DFT results

According to BLYP, Vac_Al[0] (next to 6 Al, 3 Mo, 1 Ta and 2 Ti) in TiTaMo2Al8 (#44) (36-atom simulation cell) has a density of states within about 0.4 eV of the Fermi level of 0.594 states/eV per atom.
According to r²SCAN, a neutral He interstitial in Ta4NiAl (P4/mcc) (24-atom cell, from the pure elements) has a formation energy of 3.58 eV.
According to LDA, I_Se (6-fold site) in a sheet of Bi2Se2Te (site fraction 1/14) (remark: doubtful) has a work function of 4.35 eV.
At the GGA-PBEsol level, HgMg2CdTe4 (Cm) shows a hole mass (harmonic mean over directions) of 0.157 m_e and an energy of mixing from HgCd3Te4 and HgMg3Te4 in the R3m structure of 1.713 meV/atom.
At the MACE-MPA-0 (machine-learned potential) level, TlIn4I5 (Immm) shows a volume of 44.4 Å³/atom.
According to HSEsol, a Tl2HSBr(100) slab (#11) (6.0-Å-thick slab) has a computed band gap of 2.92 eV.
At the r²SCAN-L level, NbMoSiGe3 (#38) shows a density of states within about 0.4 eV of the Fermi level of 0.327 states/eV per atom.
According to rMS-RPBEl, La4Fe2AlGaC2 (#139) (remark: doubtful) has a formation energy of -0.22 eV/atom.